* gas-phase reaction Ge(NMe2)(OH)3 → Ge(OH)3 + NMe2: ωB97M-V//PBE0-D3(BJ) (remark: not checked against measurements) BDE_298 313.9 kJ mol⁻¹, reaction Gibbs energy, ΔrG, at T = 298 K and p = 1 bar 256 kJ mol⁻¹, reaction Gibbs energy, ΔrG, at T = 500 K and p = 1 bar 217 kJ mol⁻¹, reaction Gibbs energy, ΔrG, at T = 700 K and p = 1 bar 179 kJ mol⁻¹
* gas-phase reaction GaEtCl2 → GaHCl2 + C2H4: transition-state theory on ωB97M-V//PBE0-D3(BJ) (remark: not checked against measurements) lg(k∞/s⁻¹) at T = 200 °C -9.7, lg(k∞/s⁻¹) at T = 300 °C -5.8, lg(k∞/s⁻¹) at T = 400 °C -3.0
* zinc-blende SiGe [F-43m], Y on Si's site, an ordered alloy, charge -1, atom: Si with 4 Ge at 2.41 to 2.43 Å and 1 Y at 3.26 Å, 2.4 Å from the defect: PBEsol ΔSCF on r2SCAN geometries (remark: such values missed their lab check; one k-point can split like atoms by about 0.3 eV; the frozen core may make Si's shifts 10 to 20% too large) Si 2p core-level shift (CLS) referenced to the ideal bulk crystal -0.25 eV
* an O vacancy near the interface of amorphous Al2O3 on amorphous In3GaZn2O8, 6.6 Å into the amorphous In3GaZn2O8 from interface 2, total charge +2, reaction: H in the O vacancy + H on a nearby anion → the vacancy + H2: HISS (remark: one path at one site in one model; not checked against measurements) Ea (forward) 1.50 eV, barrier height for the reverse reaction 0.17 eV, total-energy change from initial to final state 1.33 eV
* C adatom on W(110): r2SCAN+rVV10 nearest-neighbor W distance at the saddle point of the minimum-barrier hop 1.94 Å, Δz from the clean surface's topmost atom, at the saddle point of the hop with the lowest activation energy 1.33 Å, Bader partial charge at the lowest-barrier hop's transition state -1.13 e, magnitude of the Hirshfeld atomic spin population N↑ − N↓ of the adatom at the easiest hop's saddle point 0.00 Bohr magnetons
* Co(CH2CHCH)(CO)3* on Co/Si-terminated CoSi(100): r2SCAN+rVV10//rev-vdW-DF2 (remark: the same calculation in rev-vdW-DF2 missed its lab check; the slab's lower magnetic state isn't used) E_f (vs. Co(s), CH4(g), H2O(g), H2(g)) 8.05 eV
* gas-phase reaction [GaBr]2 → 2 GaBr: a collision-limit estimate on ωB97M-V//PBE0-D3(BJ) (remark: not checked against measurements) log10 of an upper bound on the high-pressure rate constant in s⁻¹ at 200 °C 9.6, log10 of an upper bound on the high-pressure rate constant in s⁻¹ at 300 °C 10.7, log10 of an upper bound on the high-pressure rate constant in s⁻¹ at 400 °C 11.6
* non-crystalline Al2O3 carrying 7.2 OH per nm² of surface, Cl atom (bonded to Ta) of intact adsorbed TaCl5, adsorbate coverage of 0.90 per nm²: r2SCAN ΔSCF on r2SCAN+rVV10 geometries (remark: not checked against measurements; one small patch, and a learned potential made the glass; the surface is metastable, as it has a lower form; a bond of the surface opens) EB(Cl 2p3/2) − EB(Cl 2p3/2 of gaseous TaCl5, site bonded to Ta at 2.27 Å) -3.52 eV, initial-state part of the Cl 2p3/2 shift (relative to Cl bonded to Ta in gaseous TaCl5, 2.27 Å from its heavy neighbour) -2.78 eV, final-state (screening) part of the Cl 2p3/2 shift (relative to Cl bonded to Ta in gaseous TaCl5, 2.27 Å from its heavy neighbour) -0.74 eV
* SiH3Cl adsorbed on Si-terminated ZrSi2(021) (axes c < a < b): rev-vdW-DF2 (remark: this method missed its lab check on binding energies) adsorption Gibbs free energy ΔG_ads(T, p) at T = 200 °C and p = 10 Pa, harmonic approximation 0.66 eV, adsorption Gibbs free energy ΔG_ads(T, p) at T = 300 °C and p = 10 Pa, harmonic approximation 0.89 eV, adsorption Gibbs free energy ΔG_ads(T, p) at T = 400 °C and p = 10 Pa, harmonic approximation 1.11 eV
* gaseous Mg(NH2)(OiPr), name: amido(isopropoxo)magnesium: binary-encounter-Bethe (BEB) theory on Hartree-Fock orbitals with an ωB97M-V threshold (remark: not checked against measurements) total EI cross section (70 eV) 14.8 Å², total EI cross section (100 eV) 14.5 Å², total EI cross section (200 eV) 11.6 Å², total EI cross section (500 eV) 6.82 Å², total EI cross section (1000 eV) 4.14 Å²
* intermediate in the aqueous cleavage of the Si-O bond of Si(OH)2-O in the ring Si(OH)2O(Si(OH)2O)2 (a cluster model of strained SiO2) by HF, 3 further explicit waters, etchant at 1 mol/L, associative path; at this point: adduct: B3LYP-D4/C-PCM Si(central)–O(leaving) bond length 1.732 Å, Si–F bond distance (new bond) 1.730 Å, ∠(new ligand–central atom–leaving group) 175 degrees
* amorphous InGaZnO_x (In/Ga/Zn molar ratio 1/2/1), O atom (bonded to 1 In and 2 Ga; 2.69 Å from the defect) at an O vacancy (charge 0; the missing O was bonded to 1 In, 2 Ga and 1 Zn; nearest metals Ga at 1.6 Å, In at 1.6 Å, Zn at 1.9 Å, Ga at 3.2 Å and Ga at 3.2 Å): LAK on r2SCAN geometries (remark: such values missed their lab check; a learned potential made the glass; includes a lasting rearrangement of the glass) ¹⁷O C_Q 4.98 MHz
* dissociation of CFCl2Br into CFCl2 and Br in the gas phase: PBE0-D3(BJ)//ωB97X-D3(BJ) (remark: not checked against measurements) bond cleavage energy at 0 K 2.42 eV
* freestanding (111)-oriented ZrO2 thin film 5 cation layers thick, cut from the ferroelectric orthorhombic Pca2_1 phase, polar along c, each face carrying 1 NH3 per 46 Å² surface cell: r2SCAN+rVV10 (remark: not checked against measurements; includes the effect of the field from its faces' net charge) surface excess energy per unit area relative to the parent crystal and gaseous NH3 at 0 K, averaged over both sides 1.094 J m⁻², relative energy ΔE taking the bulk m-phase (P21/c) and isolated NH3 at 0 K as zero 347.2 meV per cation, integral adsorption energy per NH3, starting from the uncovered film (negative for exothermic uptake) -1.414 eV
* Al adatom on the CsCl-type RhAl(211) surface with mixed Al/Rh termination, unreconstructed surface: DFT-r2SCAN (remark: not checked against measurements; this ideal face wouldn't be stable in equilibrium) effective attempt frequency ν* (Vineyard) for migration along [01-1] 17 THz, modulus of the imaginary normal-mode frequency at the saddle-point configuration, jump along [01-1] 0.6 THz
* non-crystalline Si3N4 functionalized with NH2 at 4.3 groups/nm² and NH at 4.3 groups/nm², O atom (bonded to Ru; accepting 2 H bonds from N) of intact adsorbed RuO4, adsorbate coverage of 0.86 per nm²: r2SCAN ΔSCF on r2SCAN+rVV10 geometries (remark: not checked against measurements; one small patch, and a learned potential made the glass; the surface is metastable, as it has a lower form; a bond of the surface opens) O 1s binding-energy shift excluding final-state relaxation, relative to O bound to Ru in gaseous RuO4 -2.61 eV
* gas-phase reaction Rh(EtCp)(CO)2 → Rh(EtCp)(CO) + CO: a collision-limit estimate on PBE0-D3(BJ) (remark: not checked against measurements; a ground state's spin is unsure) log10 of an upper bound on the high-pressure rate constant in s⁻¹ at 200 °C -7.9, log10 of an upper bound on the high-pressure rate constant in s⁻¹ at 300 °C -3.3, log10 of an upper bound on the high-pressure rate constant in s⁻¹ at 400 °C -0.1
* clean C54-TiSi2(001) slab, Cl atom (bonded to Ti of the surface; one of 2 alike) of reacted Cl2 (split into 2 × Cl (on Ti)), adsorbate coverage of 0.64 per nm²: RPBE ΔSCF on r2SCAN+rVV10 geometries (remark: not checked against measurements; the thin slab distorts; the surface is metastable, as it has a lower form; other products may be lower) Cl 2p3/2 binding energy plus the adsorbate-free surface's work function, minus the same level's binding energy for Cl bonded to Cl in gas-phase Cl2 -6.10 eV
* the gas-phase dissociative ionization e⁻ + CClBrI2 → CClI2 + Br⁺ + 2 e⁻: B2GP-PLYP-D3(BJ)//ωB97X-D3(BJ) (remark: this method's mean absolute error is over its lab check's limit) 0 K thermochemical limit for the reaction 13.87 eV
* Ga_i (within the layer) in free-standing single-layer GaS: DFT-HSE06 (remark: the same atoms are lower as another defect; not checked against measurements) binding energy of the free neutral atom to the sheet (positive if bound) -0.88 eV
* Sn vacancy (V_Sn) in an unsupported SnO monolayer: dielectric-dependent range-separated hybrid r2SCAN (remark: such values missed their lab check) (1+/0) defect level above the top of the valence band 1.19 eV, (1+/0) defect level below the bottom of the conduction band 4.43 eV, (+1/0) transition level referenced to vacuum -5.87 eV, (0/1−) defect level above the top of the valence band 2.05 eV, (0/1−) defect level below the bottom of the conduction band 3.57 eV, (0/-1) transition level referenced to vacuum -5.01 eV
* amorphous InGaZnO_x (In/Ga/Zn molar ratio 1/1/2), O atom (bonded to 2 In, 1 Ga and 1 Zn at 1.90 to 2.27 Å), melt-quench model no. 5, without defects: LAK on r2SCAN geometries (remark: such values missed their lab check; a learned potential made the glass) ¹⁷O C_Q 2.74 MHz
* α-cristobalite SiO2(101) with 4.9 single silanols per nm², N atom (in a molecule with no bond to the surface; bonded to 2 H and C; accepting an H bond from O, donating an H bond to O) of intact adsorbed BuNH2, coverage 0.61 per nm²: r2SCAN ΔSCF on r2SCAN+rVV10 geometries (remark: not checked against measurements) core-level N 1s binding-energy shift (relative to N bonded to 2 H and C in gaseous BuNH2) 0.58 eV, initial-state part of the N 1s shift (relative to N bonded to 2 H and C in gaseous BuNH2) 1.54 eV, final-state (screening) part of the N 1s shift (relative to N bonded to 2 H and C in gaseous BuNH2) -0.96 eV
* freestanding (111)-oriented HfO2 thin film 5 cation layers thick, cut from the ferroelectric orthorhombic Pca2_1 phase, polar along c, each face carrying 1 H2O per 45 Å² surface cell: r2SCAN+rVV10 (remark: not checked against measurements) average bond length d_avg in cation layer 1 counted from the face on the positive side of the polarization 2.106 Å, average bond length d_avg in cation layer 2 counted from the face on the positive side of the polarization 2.123 Å, average bond length d_avg in cation layer 3 counted from the face on the positive side of the polarization 2.121 Å, average bond length d_avg in cation layer 4 counted from the face on the positive side of the polarization 2.121 Å, average bond length d_avg in cation layer 5 counted from the face on the positive side of the polarization 2.112 Å
* amorphous InGaZnO_x (In/Ga/Zn molar ratio 5/1/6), In atom (neighbours O at 2.01, 2.06, 2.19, 2.20 and 2.40 Å; nearest metal In at 3.17 Å; 3.94 Å from the defect) at an O vacancy holding two H (charge +1; as one H on metal and a hydroxyl; the missing O was bonded to 2 In and 1 Ga; nearest metals Ga at 1.9 Å, In at 2.4 Å, In at 2.5 Å, Zn at 3.2 Å and Zn at 3.7 Å): DFT-r2SCAN (remark: a learned potential made the glass; this form is never the stable one in HSE06) s-orbital spin population in the atom's PAW sphere 0.003 electrons, p-orbital spin population in the atom's PAW sphere 0.001 electrons, d-orbital spin population in the atom's PAW sphere 0.000 electrons
* SiH2(NEt2)2 adsorbed on bare Si(100), with buckled dimers (p(2×2)), coverage 0.42 per nm², reacted: split into SiC4H12N (on Si) and C4H10N (on Si), 1 Si-N bond opened: ωB97M-V//r2SCAN+rVV10 (remark: the same calculation in r2SCAN+rVV10 missed its lab check; other products may be lower) energy change on reactive adsorption of the gas-phase molecule (negative if exothermic) -3.48 eV
* clean molybdenum (110) surface, reaction Ru(EtCp)2 → C14H17Ru* + H* (by C-H scission; Ru(EtCp)2 = bis(ethylcyclopentadienyl)ruthenium) at a full inhibitor layer of butanethiol (bound by BuSH → C4H9S* + ½ H2; 5.9 per nm²), less one molecule per cell,, lateral cell area: 1.54 nm²: r2SCAN+rVV10 (remark: an unconfirmed saddle; the inhibitors move aside, over an unknown barrier) QTAIM charge of the reacting C atom at the transition state -0.22 e, QTAIM charge of the reacting H atom at the transition state -0.21 e
* Te–Au pair (neutral atoms, isolated), head-on impact, CM-frame energies, lowest electronic state obtained: scalar-relativistic Hartree-Fock (remark: not checked against measurements) classical turning point at 1000 eV 0.773 Å, classical turning point at 3000 eV 0.568 Å
* Ni segregated at the Σ5 (310)[001] symmetric tilt grain boundary in fcc Rh, solute at the most compressed Rh site of the GB, 1 atom per 0.91 nm²: DFT-r2SCAN (remark: this method missed its lab check) segregation energy ΔE_seg from a bulk Rh substitutional site (negative if bound) 0.02 eV
* amorphous In-Ga-Zn oxide (In:Ga:Zn = 2:1:1), O atom (bonded to 3 In and 1 Ga; 3.41 Å from the defect) at an O vacancy (charge +2; the missing O was bonded to 3 In and 1 Zn; nearest metals In at 2.2 Å, In at 2.2 Å, In at 2.4 Å, Zn at 2.9 Å and In at 3.6 Å): DFT-r2SCAN (remark: such values missed their lab check; a learned potential made the glass; includes a lasting rearrangement of the glass) ¹⁷O C_Q -2.69 MHz, quadrupolar asymmetry parameter ηQ 0.72
* rock-salt AlN co-doped with 16.7 at.% Ca and 8.33 at.% Ta (cation basis), relaxed lattice parameters and positions (zero stress), one Al36Ca8Ta4N48 SQS, no configurational averaging: DFT (LDA) (remark: not checked against measurements) cell parameter a 4.208 Å
* reaction 2 NH* → NH2* + N* on Hf/N-terminated HfN(100): optB88-vdW//rev-vdW-DF2 (remark: the same calculation in rev-vdW-DF2 missed its lab check; the program warned about an electronic state; a lower minimum lies just before the saddle) ETS − EIS, with the reactants adsorbed separately as the initial state 0.82 eV